Calculations on the Co-Cu-Al compound CoCuAl₂ [Cmme, orthorhombic] with HSE12s yield a theoretical energy gap of 0.00 eV.